DFT results

1. Ge₆Si₅C [P3m1]: PET-MAD-S 1.6 (machine-learned potential) lowest optical-branch frequency at the BZ center (negative for an imaginary mode) 49.40 1/cm
2. WSSe [P-3m1]: CHGNet 0.3.0+D3(BJ) (machine-learned potential) lowest optical-branch frequency at the BZ center (negative for an imaginary mode) 19.09 1/cm
3. aluminum tantalate [Pc]: DFT (LDA) lowest optical-branch frequency at the BZ center (negative for an imaginary mode) 142.8 1/cm
4. InAlAsSb [P3m1], +0.75% biaxial strain parallel to (10-10): DFT (LDA) lowest optical-branch frequency at the BZ center (negative for an imaginary mode) 44.38 1/cm
5. In₄P₂AsSb [Pmm2]: SevenNet-l3i5 (machine-learned potential) lowest optical-branch frequency at the BZ center (negative for an imaginary mode) 40.50 1/cm
6. RbN₂ [I4/mmm], +1.5% biaxial strain parallel to (100): DFT (LDA) lowest optical-branch frequency at the BZ center (negative for an imaginary mode) 193.5 1/cm
7. CeOTe [F-43m]: DFT-PBE lowest optical-branch frequency at the BZ center (negative for an imaginary mode) -133.3 1/cm
8. C₅SiN₈ [I-4]: PET-OMat-S (machine-learned potential) lowest optical-branch frequency at the BZ center (negative for an imaginary mode) 276.7 1/cm
9. AlB2-type ZrB2 [P6/mmm], -2.4% biaxial strain in the (0001) plane: DFT-PBE lowest optical-branch frequency at the BZ center (negative for an imaginary mode) 460.0 1/cm
10. SnSi5 [P3m1]: PET-OMAD-S (machine-learned potential) lowest optical-branch frequency at the BZ center (negative for an imaginary mode) 57.61 1/cm
11. PbSn2Se3 [P-3m1], -3% uniaxial strain along [0001]: DFT-PBEsol lowest optical-branch frequency at the BZ center (negative for an imaginary mode) 40.41 1/cm
12. zinc-blende ZnO, under biaxial strain of -4.5% in the (110) plane, other dimensions fixed: WC lowest optical-branch frequency at the BZ center (negative for an imaginary mode) 443.4 1/cm
13. SiC [P63/mmc], -1% uniaxial strain along [11-20]: DFT (LDA) lowest optical-branch frequency at the BZ center (negative for an imaginary mode) 183.2 1/cm
14. indium suboxide [Pn-3m]: DFT-PBE lowest optical-branch frequency at the BZ center (negative for an imaginary mode) -89.16 1/cm
15. niobium disilicide [I4/mmm], in the unit cell of MoSi₂: DFT-PBE lowest optical-branch frequency at the BZ center (negative for an imaginary mode) 302.4 1/cm
16. CdZnTe₂ [R3m], -1.2% biaxial strain parallel to (0001): PET-OMat-S (machine-learned potential) lowest optical-branch frequency at the BZ center (negative for an imaginary mode) 33.22 1/cm
17. AgCuO [Cmme]: DFT (LDA) (remark: doubtful: it relaxed to a cell whose proportions differ from the given one's by over 8%) lowest optical-branch frequency at the BZ center (negative for an imaginary mode) 18.63 1/cm
18. PbTi2SiO6 [P4mm]: DFT-PBEsol lowest optical-branch frequency at the BZ center (negative for an imaginary mode) -70.53 1/cm
19. Ti₂N₂O [Cmc2₁]: DFT-PBEsol lowest optical-branch frequency at the BZ center (negative for an imaginary mode) 106.0 1/cm
20. LaIn₃ [Pm-3m]: DFT-PBEsol lowest optical-branch frequency at the BZ center (negative for an imaginary mode) 74.71 1/cm
21. CdZnSeTe [Pmm2], -0.8% biaxial strain in the (100) plane: SevenNet-l3i5+D3(BJ) (machine-learned potential) lowest optical-branch frequency at the BZ center (negative for an imaginary mode) 37.94 1/cm
22. magnesium tin nitride [R3m], in the unit cell of MgGeN₂: DFT-PBEsol lowest optical-branch frequency at the BZ center (negative for an imaginary mode) 68.49 1/cm
23. Si₅C₃ [P-43m]: DFT-PBEsol lowest optical-branch frequency at the BZ center (negative for an imaginary mode) 240.3 1/cm
24. InAl₂Sb₃ [I-4m2]: DFT-PBE lowest optical-branch frequency at the BZ center (negative for an imaginary mode) 45.47 1/cm